HSE06 on r2SCAN geometries run on InGaZnO4 (amorphous, low density, 5.24 g/cm³), O atom (bonded to 1 In and 2 Zn; 3.56 Å from the defect) at an O vacancy (charge 0; the missing O was bonded to 1 Ga and 3 Zn; nearest metals Ga at 1.6 Å, Zn at 1.7 Å, Zn at 2.5 Å, Zn at 2.6 Å and Zn at 3.7 Å) (remark: such values missed their lab check; a learned potential made the glass) finished: ¹⁷O QCC (C_Q) = 5.11 MHz